Calculations on the Al1 Zn1 (0001) surface (R-3m, rhombohedral) with r2SCAN yield an adsorption energy of Cl by the try's functional of -1.14 eV, an adsorption energy of OH by the try's functional of -0.92 eV and an adsorption energy of Cl less that of OH by the try's functional of -0.22 eV.